Simulation summary

Q: What does DFT-r2SCAN give for hafnium germanate (No. 65) (+2% biaxial strain in the (001) plane)?
A: The calculated minimum direct energy gap is 2.180 eV.